Computed values

| compound | symmetry | theory | result |
|---|---|---|---|
| BaSi₂TeO₈ | C2/m | DFT (r2SCAN) | volume per atom 14 Å³ per atom |
| Fr₂CuScCl₆ | Fm3̄m | r2SCAN + SOC | magnitude of the valence-band spin splitting 0.00 meV; valence-band spin-splitting coefficient α 0.00 eV Å; spin splitting of the conduction band 0.00 meV; conduction-band spin-splitting constant α 0.00 eV Å |
| Y₆Mg₂C | C2/m | DFT (r2SCAN) | ε″ (interband, 0.5 eV) 54; ε″ (interband, 0.75 eV) 40; ε″ (interband, 1 eV) 27; ε″ (interband, 1.25 eV) 28; ε″ (interband, 1.5 eV) 21; ε″ (interband, 2 eV) 13 |
| Mg₂Pd₆Cu | P4₂/mnm | DFT (r2SCAN) | ε″ (interband, 0.5 eV) 53; ε″ (interband, 0.75 eV) 66; ε″ (interband, 1 eV) 43; ε″ (interband, 1.25 eV) 32; ε″ (interband, 1.5 eV) 24; ε″ (interband, 2 eV) 17 |
| Ba2RhIr3O12 | C2 | DFT (r2SCAN) | ΔE_f -1.4 eV atom⁻¹ |
| C₈H₅BrN₄ | P2₁/c | r2SCAN+rVV10 shifted to the HSE06 gap | direct absorption onset at α = 1 μm⁻¹ 4.12 eV; calculated energy difference ΔE (absorption onset minus band gap) 0.15 eV; direct absorption onset at α = 10 μm⁻¹ 4.26 eV; linear absorption coefficient (direct transitions, 589 nm) 0.00 per μm; ideal PCE at 0.5 μm absorber thickness (direct transitions only) 0.0 % |
| LaNiRhGaP | P4/nmm | DFT (r2SCAN) | average Bader volume of La 19.9 Å3; average Bader volume of Ni 12.3 Å3; average Bader volume of Rh 20.6 Å3; average Bader volume of Ga 14.8 Å3; average Bader volume of P 17.5 Å3 |
| Sr(OH)I | C2/m | DFT (r2SCAN) | r2SCAN gap without SOC 4.52 eV |